Au1 Cu1 Pd1 (P2/m), +1.2% shear strain between [100] and [010] / EAM (force field) (remark: doubtful: it relaxed to a cell whose proportions differ from the given one's by over 8%) / energy relative to the unstrained structure 0.293 meV per atom / tangential stress 0.530 GPa
Au1 H1 O2, 2D sheet, +0.75% uniaxial strain along a shortest lattice vector / PET-OMat-S+D3(BJ) (machine-learned potential) / energy relative to the unstrained structure 0.437 meV per atom / uniaxial stress (tension positive) 0.591 N/m
Be2 Mg1 P2 (P-3m1), -1.6% uniaxial strain along [11-20] / LDA / energy relative to the unstrained structure 2.196 meV per atom / uniaxial stress σ (positive in tension) -3.195 GPa
rock-salt InN (Fm-3m), +2.4% biaxial strain in the (001) plane / MACE-MPA-0 (machine-learned potential) / energy relative to the unstrained structure 11.99 meV per atom / mean in-plane stress σ∥ (positive = tensile) 5.828 GPa
Ge3Si5 (Cm), +0.75% uniaxial strain along [100] / PET-OMat-S (machine-learned potential) / energy relative to the unstrained structure 0.587 meV per atom / uniaxial stress σ (positive in tension) 1.132 GPa
Co3 Fe1 (C2/m), -1.2% biaxial strain in the (001) plane / PBEsol (remark: doubtful) / energy relative to the unstrained structure 3.453 meV per atom
K1 Ni2 Se2 (I4/mmm), +1% biaxial strain in the (001) plane / PET-MAD-S 1.6 (machine-learned potential) / energy relative to the unstrained structure 0.649 meV per atom / mean in-plane stress σ∥ (positive = tensile) 0.508 GPa
Al1 As1 In2 Sb2 (P3m1), +0.8% biaxial strain in the (0001) plane / MACE-MPA-0 (machine-learned potential) / energy relative to the unstrained structure 1.121 meV per atom / mean in-plane stress σ∥ (positive = tensile) 0.704 GPa
InGa3O6 (Cm), +0.8% uniaxial strain along [001] / GFN1-xTB (tight binding) / energy relative to the unstrained structure 0.383 meV per atom / uniaxial stress σ (positive in tension) 1.308 GPa
Ge1 Si7 (R3m), -1.5% biaxial strain in the (0001) plane / LDA (remark: doubtful) / energy relative to the unstrained structure 6.269 meV per atom
Hf3 Mo1 N6 Ti2 (Pm), -2.4% biaxial strain in the (010) plane, other dimensions held / MACE-MPA-0 (machine-learned potential) / energy relative to the unstrained structure 23.41 meV per atom / mean in-plane stress σ∥ (positive = tensile) -15.61 GPa
zinc-blende CdS (F-43m), +3% shear strain between [001] and [110] / Stillinger-Weber (force field) / energy relative to the unstrained structure 3.266 meV per atom / tangential stress 1.379 GPa
B1 Mo1 (I4_1/amd), +3% uniaxial strain along [100] / PET-MAD-S 1.6 (machine-learned potential) / energy relative to the unstrained structure 10.05 meV per atom / uniaxial stress σ (positive in tension) 10.23 GPa
Ge3 Si1 (P-4m2), -2% biaxial strain in the (100) plane / PBEsol / energy relative to the unstrained structure 9.819 meV per atom / mean in-plane stress σ∥ (positive = tensile) -3.578 GPa
Ge1 Si1 (Imm2), -2% biaxial strain in the (001) plane / PBE / energy relative to the unstrained structure 10.21 meV per atom / mean in-plane stress σ∥ (positive = tensile) -3.778 GPa
Bi1 Cu1 O2 (Immm), -1.5% biaxial strain in the (010) plane / vdW-DF-C09 / energy relative to the unstrained structure 4.389 meV per atom / mean in-plane stress σ∥ (positive = tensile) -2.915 GPa
Cs4 H4 O16 S1 Se3 (P1), +4.5% shear strain between [100] and [010] / PBEsol / energy relative to the unstrained structure 0.484 meV per atom / tangential stress 0.198 GPa
S2 V1, 2D sheet, +2.4% biaxial strain in its plane / LDA (remark: doubtful) / energy relative to the unstrained structure 10.91 meV per atom
Ag1 Cu3 Ni2 Sn2 (Amm2), +3% biaxial strain in the (010) plane, other dimensions held / PET-MAD-S 1.6 (machine-learned potential) / energy relative to the unstrained structure 19.73 meV per atom / mean in-plane stress σ∥ (positive = tensile) 6.880 GPa
MgNb2O6 (P-421m), +2.25% uniaxial strain along [110] / MACE-MPA-0 (machine-learned potential) / energy relative to the unstrained structure 5.277 meV per atom / uniaxial stress σ (positive in tension) 6.126 GPa
GaAlP2 (R3m), +1.5% uniaxial strain along [1-100] / PET-OMAD-S (machine-learned potential) / energy relative to the unstrained structure 1.645 meV per atom / uniaxial stress σ (positive in tension) 1.756 GPa
Nb2 O8 V1 W1 (C2/m), +1.6% biaxial strain in the (100) plane, other dimensions held / MACE-MPA-0 (machine-learned potential) (remark: not the ground state; doubtful: it relaxed to a cell whose proportions differ from the given one's by over 8%) / energy relative to the unstrained structure 6.387 meV per atom / mean in-plane stress σ∥ (positive = tensile) 5.092 GPa
Al1 Ga1 O3 (Cm), -0.75% biaxial strain in the (100) plane / MACE-MPA-0 (machine-learned potential) / energy relative to the unstrained structure 0.972 meV per atom / mean in-plane stress σ∥ (positive = tensile) -2.013 GPa
Bi1 Na1 O2 (R-3m), +3% biaxial strain in the (10-10) plane / SevenNet-0+D3(BJ) (machine-learned potential) / energy relative to the unstrained structure 9.690 meV per atom / mean in-plane stress σ∥ (positive = tensile) 3.314 GPa
L12 LaPb3 (Pm-3m), +2% biaxial strain in the (001) plane, other dimensions held / PET-OMAD-S (machine-learned potential) / energy relative to the unstrained structure 6.271 meV per atom / mean in-plane stress σ∥ (positive = tensile) 1.624 GPa
cubic Cs3Sb, +1.6% biaxial strain in the (110) plane / PBE / energy relative to the unstrained structure 1.489 meV per atom / mean in-plane stress σ∥ (positive = tensile) 0.298 GPa
Mg1 Na1 Sb1 (P4/nmm), -3.6% biaxial strain in the (001) plane / PBE / energy relative to the unstrained structure 15.68 meV per atom / mean in-plane stress σ∥ (positive = tensile) -2.581 GPa
spinel MgTi2O4, -1% biaxial strain in the (001) plane / MACE-MPA-0 (machine-learned potential) / energy relative to the unstrained structure 1.427 meV per atom / mean in-plane stress σ∥ (positive = tensile) -2.064 GPa
graphite (C) (P63/mmc), +2% biaxial strain in the (0001) plane, other dimensions held / GFN1-xTB (tight binding) / energy relative to the unstrained structure 30.23 meV per atom / mean in-plane stress σ∥ (positive = tensile) 26.94 GPa
As2 Zr1 (Pnma), +4.5% shear strain between [100] and [010] / PET-MAD-S 1.6 (machine-learned potential) / energy relative to the unstrained structure 10.54 meV per atom / tangential stress 3.891 GPa
Pb4 S2 Se1 Te1 (Pm), +0.75% biaxial strain in the (100) plane / LDA / energy relative to the unstrained structure 0.700 meV per atom / mean in-plane stress σ∥ (positive = tensile) 0.527 GPa
HfTiO4 (Pmn21), +3.38% shear strain between [001] and [010] / PBE / energy relative to the unstrained structure 1.128 meV per atom / tangential stress 0.561 GPa